With PET-OMat-S (machine-learned potential), we obtain for a neutral Ba vacancy (V<sub>Ba</sub>) (next to 4 Cu and 8 Sn) in Ba<sub>2</sub>CuSn<sub>3</sub> [Fmmm] (24-atom cell, from the pure elements) a formation enthalpy of 2.7 eV.
With r²SCAN, we obtain for a neutral Ga vacancy (V<sub>Ga</sub>) (site 2 of 4) in Ga<sub>4</sub>Al<sub>4</sub>N<sub>7</sub>P [Cm] (32-atom cell, from the pure elements) a formation enthalpy of 5.8 eV.
With GGA-PBEsol, we obtain for a neutral Se vacancy (V<sub>Se</sub>) in Y<sub>3</sub>SeS<sub>2</sub> [P-3m1] (24-atom cell, from the pure elements) a formation enthalpy of 3.7 eV.
Calculations on a neutral Se vacancy (V<sub>Se</sub>) (site 1 of 2) in MnGa<sub>2</sub>S<sub>2</sub>Se<sub>2</sub> [P1] (35-atom cell, from the pure elements) with PET-OMat-S (machine-learned potential) yield a formation enthalpy of 2.5 eV.
With GGA-PBEsol, we obtain for a neutral Fe-on-Al antisite in Fe5Al3 [Im-3m] (32-atom cell, Al-rich) a formation enthalpy of 1.4 eV.
With r2SCAN+rVV10, we obtain for neutral antisite Zn on the Mg sublattice (Zn<sub>Mg</sub>) (site 1 of 2) in Mg<sub>2</sub>SnZnO<sub>4</sub> [Pm] (32-atom cell, from the pure elements) a formation enthalpy of 2.5 eV.
With BEEF-vdW, we obtain for a neutral S vacancy (V<sub>S</sub>) (site 2 of 6) in Hg<sub>5</sub>ZnS<sub>6</sub> [P3m1] (36-atom cell, from the pure elements) (remark: doubtful: it includes the strain energy of another functional's geometry) a formation enthalpy of 0.6 eV.
Calculations on the neutral Se self-interstitial (Se<sub>i</sub>) in TiSn<sub>3</sub>S<sub>7</sub>Se [R3m] (24-atom cell, from the pure elements) with GGA-PBEsol yield a formation enthalpy of 0.7 eV.
With GGA-PBEsol, we obtain for a neutral Mg vacancy (V<sub>Mg</sub>) in CaMgZn<sub>2</sub>Al<sub>2</sub> [P-3m1] (36-atom cell, from the pure elements) a formation enthalpy of 1.1 eV.
Calculations on a neutral Y vacancy (V<sub>Y</sub>) (next to 12 Co, 3 Mg and 1 Y) in MgY<sub>3</sub>Co<sub>8</sub> [R3m] (36-atom cell, from the pure elements) with MACE-MPA-0 (machine-learned potential) yield a formation enthalpy of 2.3 eV.
With HSE, we obtain for neutral antisite Mn on the Sb sublattice (Mn<sub>Sb</sub>) in CrMnSb<sub>2</sub>O<sub>8</sub> [Cmmm] (24-atom cell, from the pure elements) (remark: not the ground state; doubtful: it includes the strain energy of another functional's geometry) a formation enthalpy of 1.1 eV.
Calculations on a neutral Se vacancy in CdHg2S2Se [C2] (24-atom cell, from the pure elements) with r2SCAN+D3(BJ) yield a formation enthalpy of 1.4 eV.
Calculations on a neutral Zn vacancy (V<sub>Zn</sub>) (site 1 of 2) in Mg<sub>3</sub>Zn<sub>3</sub>S<sub>5</sub>Se [Cm] (36-atom cell, from the pure elements) with r²SCAN yield a formation enthalpy of 4.8 eV.
Calculations on a neutral Se vacancy (site 3 of 7) in NbW3Se7Te [P3m1] (48-atom cell, from the pure elements) with mBEEF (remark: doubtful: it includes the strain energy of another functional's geometry) yield a formation enthalpy of 3.3 eV.
With r²SCAN, we obtain for a neutral Au vacancy (V<sub>Au</sub>) (site 3 of 4) in La<sub>3</sub>Au<sub>8</sub>Al<sub>3</sub> [P-1] (28-atom cell, from the pure elements) a formation enthalpy of 1.7 eV.
Calculations on a neutral F vacancy (site 1 of 2) in Cs2NaVF6 [R-3m] (40-atom cell, from the pure elements) with GGA-PBEsol yield a formation enthalpy of 5.4 eV.
Calculations on a neutral N vacancy (V<sub>N</sub>) (next to 2 Al, 3 In and 1 Sc) in Sc<sub>4</sub>In<sub>3</sub>AlN<sub>8</sub> [Pm] (32-atom cell, from the pure elements) with MACE-MPA-0 (machine-learned potential) yield a formation enthalpy of 1.6 eV.
Calculations on a neutral Br vacancy (V<sub>Br</sub>) (next to 3 Fr and 3 Rb) in FrRb<sub>2</sub>Br<sub>3</sub> [P-3m1] (24-atom cell, from the pure elements) with N12 (remark: doubtful) yield a formation enthalpy of 3.9 eV.
Calculations on a neutral Hf-on-Ti antisite in HfTi2MoN4 [P-3m1] (32-atom cell, from the pure elements) with r2SCAN+SOC yield a formation enthalpy of 0.4 eV.
With r²SCAN, we obtain for the neutral As self-interstitial (As<sub>i</sub>) in Al<sub>4</sub>PAs<sub>3</sub> [Pm] (32-atom cell, from the pure elements) a formation enthalpy of 3.2 eV.
Calculations on a neutral Li interstitial defect (Li<sub>i</sub>) in AgCd<sub>3</sub>PS<sub>6</sub> [Cc] (44-atom cell, from the pure elements) with WC (remark: doubtful: it includes the strain energy of another functional's geometry) yield a formation enthalpy of -0.9 eV.
With MACE-MPA-0 (machine-learned potential), we obtain for a neutral Cd vacancy (V<sub>Cd</sub>) in MgCdZn<sub>4</sub>S<sub>6</sub> [R3] (48-atom cell, from the pure elements) a formation enthalpy of 2.9 eV.
Calculations on a neutral Co vacancy (V<sub>Co</sub>) (next to 7 Si) in Ru<sub>3</sub>Co<sub>5</sub>Si<sub>8</sub> [R3] (32-atom cell, from the pure elements) with SevenNet-0 (machine-learned potential) yield a formation enthalpy of 1.2 eV.
With HSE, we obtain for a neutral Se vacancy (V<sub>Se</sub>) (6-fold site) in In<sub>6</sub>Se<sub>3</sub>S<sub>2</sub> [C2/m] (33-atom cell, from the pure elements) (remark: doubtful: it includes the strain energy of another functional's geometry) a formation enthalpy of 2.5 eV.